RuO$_2$/o-HfO$_2$/RuO$_2$ stack in short circuit ((001)-oriented Pca2_1 film, O-terminated (100) electrodes), 8 cation planes thick, rutile RuO2 strained to fit the film, abrupt single-domain model, polarization counted from cubic fluorite, polarized from bottom to top, with one O moved from the film's outermost layer into the electrode at the top interface, one per 79 Å², neutral cell | r2SCAN+rVV10 (remark: not checked against measurements; an electrode reconstructed) | d(vacancy–nearest Ru) after relaxation 2.06 angstrom | d(vacancy–nearest O) after relaxation 2.50 angstrom | d(vacancy–nearest Hf) after relaxation 2.08 angstrom | relaxed d$_{min}$(O–Ru) for the moved O 1.90 angstrom | distance from the moved O to the nearest O (after relaxation) 2.14 Å